C15 V2Ta (Fd-3m, cubic) by SCAN → spin moment of Ta 0.00 μB, spin moment of V 0.00 μB
hexagonal Laves phase Fe2Ta by r2SCAN+rVV10 → spin moment of Ta 0.26 μB, spin moment of Fe 2.52 μB
C14 Mn2Ta by vdW-DF2 → spin moment of Ta 0.03 μB, spin moment of Mn 1.08 μB
TaCl3 (C2/m, monoclinic) by HSE06+D3 → spin moment of Ta 0.00 μB